First-principles data

- a-HfO<sub>2</sub> with an OH site density of 6.7 sites/nm², reaction [C2H4S2]H* + HfCl4 → [C2H4S2]HfCl3* + HCl at a full inhibitor layer of 1,2-ethanedithiol (bound by ethanedithiol + OH* → C2H5S2* + H2O; 3.3 per nm²), less one molecule per cell,, supercell area 1.19 nm², p<sub>gas</sub> = 10 Pa: transition-state theory on rev-vdW-DF2//r²SCAN+rVV10 (remark: not checked against measurements; one patch of a glass that a learned potential made; with estimated vibrations) log10 of the net rate per site in s⁻¹ at 150 °C, for this reaction in the absence of competing ones 0.0, log10 of the net rate per site in s⁻¹ at 250 °C, for this reaction in the absence of competing ones 0.1, log10 of the net rate per site in s⁻¹ at 350 °C, for this reaction in the absence of competing ones 0.1
- bare TiN(100), reaction Mo(CO)6 → Mo(CO)5* + CO* at a full inhibitor layer of 1-hexyne (bound by BuCCH → C6H9* + ½ H2; 5.6 per nm²), less one molecule per cell,, 1.78 nm² cell, gas at 10 Pa: transition-state theory on r²SCAN+rVV10 (remark: not checked against measurements; from a constrained structure, not a true saddle; the product can fall back, so it assumes a further step that takes 1 s; with estimated vibrations) log10 of the net rate per site in s⁻¹ at 150 °C, for this reaction in the absence of competing ones -16.7, log10 of the net rate per site in s⁻¹ at 250 °C, for this reaction in the absence of competing ones -16.6, log10 of the net rate per site in s⁻¹ at 350 °C, for this reaction in the absence of competing ones -16.4
- bare Ru(0001), H2 adsorbed on a full inhibitor layer of CF3COOH (bound by CF3COOH → C2O2F3* + ½ H2; 6.3 per nm²), 1.57 nm² cell: r²SCAN+rVV10 shortest hydrogen–ruthenium distance, from the molecule to the surface 1.78 Å, maximum H–H bond elongation in the adsorbed molecule relative to the free molecule 14 %, net Bader charge of the adsorbed molecule 0.04 e
- bare Mo(110), reaction MoO2Cl2 → MoO2Cl* + Cl* at a full inhibitor layer of 1,3-diisopropylimidazol-2-ylidene (bound by IiPr → C9H15N2* + ½ H2; 2.0 per nm²), less one molecule per cell,, 1.54 nm² cell, gas at 10 Pa: transition-state theory on r²SCAN+rVV10 (remark: not checked against measurements; an upper limit; with estimated vibrations) base-10 logarithm of the reactive sticking coefficient, 400 °C 0.0
- Co native oxide surface model: wurtzite CoO(0001), 5.7 OH/nm², all bridging, reaction C4H9O3P* + H* + H2O → BuPO3H2 + OH* at a full inhibitor layer of butylphosphonic acid (bound by BuPO3H2 → PC4H10O3* + H*; 2.8 per nm²), 1.40 nm² surface unit cell: HSE06-D3(BJ)//r²SCAN+rVV10 (remark: r2SCAN+rVV10 missed its lab check on layers' densities and losses; a higher saddle may lie on the way; an unconfirmed saddle) apparent activation energy relative to the separated reactants 0.86 eV
- methyl-functionalized amorphous SiO<sub>2</sub> (model of SiOCH) with 2.8 Si-CH<sub>3</sub>/nm² and 1.4 OH/nm², reaction O-H* + Ir(MeCp)(chd) → O-Ir(chd)* + MeCpH (Ir(MeCp)(chd) = (1,3-cyclohexadiene)(methylcyclopentadienyl)iridium) at a full inhibitor layer of (dimethylamino)trimethylsilane (bound by SiMe3(NMe2) + H* → SiC3H9* + C2H7N; 0.7 per nm²), supercell area 1.45 nm², p<sub>gas</sub> = 10 Pa: transition-state theory on rev-vdW-DF2//r²SCAN+rVV10 (remark: not checked against measurements; one patch of a glass that a learned potential made; the slab may have a lower form; with estimated vibrations) activation energy of the reaction from the adsorbed state, from the local Arrhenius slope at 250 °C 1.72 eV, lg(k/s⁻¹) for the reaction starting from the adsorbed state, 250 °C -3.3, log10 of the reverse rate constant in s⁻¹ at 250 °C 7.9, Arrhenius activation energy for desorption of the gaseous product at 250 °C 1.03 eV, base-10 logarithm of the product desorption rate constant in s⁻¹ at 250 °C 8.4, base-10 logarithm of the reactive sticking coefficient, 250 °C -16.8
- bare Cu(111) surface, reaction C5H7N2* + H2 → IMe + H* at a full inhibitor layer of 1,3-dimethylimidazol-2-ylidene (bound by IMe → C5H7N2* + ½ H2; 3.4 per nm²), 1.48 nm² surface unit cell: r²SCAN+rVV10 (remark: this method missed its lab check on layers' densities and losses) reaction energy from the separated reactants to the adsorbed products -0.83 eV, reaction energy from the separated reactants to the separated products 0.51 eV, energy of the separated products relative to the separated reactants, with surface annealing 0.39 eV, desorption energy of the gaseous by-product 1.35 eV
- a-Si<sub>3</sub>N<sub>4</sub> with 4.3 NH<sub>2</sub>/nm² and 4.3 NH/nm², tricarbonyl(trimethylenemethane)ruthenium adsorbed on a full inhibitor layer of octylphosphonic acid (bound by OctPO3H2 + NH2* → PC8H18O3* + NH3; 4.3 per nm²), less one molecule per cell,, 1.16 nm² surface unit cell: rev-vdW-DF2//r²SCAN+rVV10 (remark: not checked against measurements; energies may be too low, as the slab itself rearranged; one patch of a glass that a learned potential made; the reference layer relaxed to a lower form; the slab has a lower form) molecular adsorption energy (negative if bound) -0.63 eV
- amorphous MoO3 with 4.1 OH per nm² (a model of molybdenum's native oxide), carrying the product of MoOCl4 → MoOCl3* + Cl*, reaction MoOCl3* + H2 → MoHOCl2* + HCl, supercell area 1.46 nm², p<sub>gas</sub> = 10 Pa: transition-state theory on HSE06-D3(BJ)//r²SCAN+rVV10 (remark: not checked against measurements; a higher saddle may lie on the way; a lower path may exist; one patch of a glass that a learned potential made; the precursor's own reaction is doubtful) activation energy of the reaction from the adsorbed state, from the local Arrhenius slope at 250 °C 1.31 eV, lg(k/s⁻¹) for the reaction starting from the adsorbed state, 250 °C -3.9, log10 of the reverse rate constant in s⁻¹ at 250 °C 7.8, base-10 logarithm of the reactive sticking coefficient, 250 °C -15.7
- bare RuO2(110), reaction HfCl4 → HfCl3* + Cl* at a full inhibitor layer of aniline (bound by aniline → C6H6N* + H*; 1.7 per nm²), 1.18 nm² cell, gas at 10 Pa: transition-state theory on r²SCAN+rVV10 (remark: not checked against measurements; an unconfirmed saddle; r2SCAN+rVV10's magnetism here may be an artefact; the inhibitors move aside, over an unknown barrier; with estimated vibrations) activation energy of the reaction from the adsorbed state, from the local Arrhenius slope at 250 °C 0.41 eV, log10 of the prefactor of the reaction from the adsorbed state in s⁻¹ at 250 °C 13.1, lg(k/s⁻¹) for the reaction starting from the adsorbed state, 250 °C 9.2, log10 of the reverse rate constant in s⁻¹ at 250 °C 10.1, log10 of the gross forward rate per site in s⁻¹ at 250 °C, not corrected for the reverse reaction 4.1
- hydroxylated hexagonal La2O3(0001), with 10.0 OH per nm², reaction [C4H9S]* + HfCl4 → Cl* + [C4H9S]HfCl3 at a full inhibitor layer of butanethiol (bound by BuSH + OH* → C4H9S* + H2O; 5.8 per nm²), 1.20 nm² cell: optB88-vdW//r²SCAN+rVV10 (remark: not checked against measurements; a higher saddle may lie on the way; from a constrained structure, not a true saddle; other bonds change too; the slab has a lower form; the surface has many forms, and lower ones may exist) apparent activation energy relative to the separated reactants 1.98 eV, barrier height measured from the adsorbed state 2.46 eV
- bare W(110), reaction [C4H9S]* + Ta(NMe2)5 → NMe2* + [C4H9S]Ta(NMe2)4 (Ta(NMe2)5 = pentakis(dimethylamido)tantalum) at a full inhibitor layer of butanethiol (bound by BuSH → C4H9S* + ½ H2; 6.1 per nm²), less one molecule per cell,, 1.48 nm² cell, gas at 10 Pa: transition-state theory on rev-vdW-DF2//r²SCAN+rVV10 (remark: not checked against measurements; an inhibitor lifts off the surface, over an unknown barrier; from a constrained structure, not a true saddle; the reference layer relaxed to a lower form; with estimated vibrations) lg(k/s⁻¹) for the reaction starting from the adsorbed state, 250 °C -73.0